DFT results

compound, symmetry, method, result
CaWB4, "P6/mmm, no. 191", DFT (r2SCAN), density of states at the Fermi level 0.17 per eV per atom
TiPdCuAu, I-4m2, DFT (r2SCAN), net magnetization 0.16 μB/atom
ZrRu4Zn2Ge, "P4/mmm, no. 123", DFT (r2SCAN), local magnetic moment on Zr -0.05 μ_B; local magnetic moment on Ru 0.28 μ_B
Sc6PdAu5, "Cmmm, no. 65", DFT (r2SCAN), imaginary part of the dielectric constant due to interband transitions at 3 eV 7.1; imaginary part of the dielectric constant due to interband transitions at 5 eV 9.2
MnP3, Pnma, DFT (r2SCAN), ħω_p 2.46 eV; square root of the mean-square Fermi velocity 2.77 ×10⁵ m/s; ρ0 × λ 25.7 ×10⁻¹⁶ Ω m²; minimum plasma frequency 1.42 eV; Drude plasma energy (maximum over directions) 3.57 eV; resistivity scaling figure of merit ρλ for the best axis 13.1 ×10⁻¹⁶ Ω m²
FeRhAs6, "C2/m, no. 12", DFT (r2SCAN), net magnetization 0.00 μB/atom
Hf3B4, "Immm, no. 71", DFT (r2SCAN), formation energy from the elements -0.91 eV/atom
Cu3Cr8GeS16, "R3m, no. 160", hybrid DFT (HSE06), calculated bandgap energy 0.00 eV